missing O atom with H added, near the boundary of amorphous Al2O3 on amorphous InGa3Zn2O8, 0.8 Å into the a-InGa3Zn2O8 from interface 2
functional: TASK
remark: one site in one model; one charge is only metastable; the passivant doesn't stay bonded at the defect; includes a wider rearrangement of the stack; the same calculation in HSE06 missed its lab check
E(+3/+2) − E_V, with E_V of amorphous InGa3Zn2O8: 4.18 eV

defect complex of N_O and H near the interface of amorphous HfO2 on amorphous InGa3Zn2O8, 6.4 Å into the a-InGa3Zn2O8 from interface 1
functional: DFT-HSE06
remark: one site in one model; a metastable level; the passivant doesn't stay bonded at the defect; includes a wider rearrangement of the stack; its depth differs with its charge; this method missed its lab check
E(+2/+1) − E_V, with E_V of amorphous InGa3Zn2O8: 1.49 eV